crystal; method; Hf-C distance in the transition state (breaking bond) [Å]; magnitude of the transition state's imaginary frequency (rigid slab) [cm-1]; net Bader charge on the adsorbate in the transition state [e]; zero-point correction to the forward barrier [eV]
the reaction Hf(CH2)(CH3)* → Hf(CH3)* + CH2* on Hf/N-terminated HfN(100); rev-vdW-DF2; 3.30; 68; -0.78; 0.01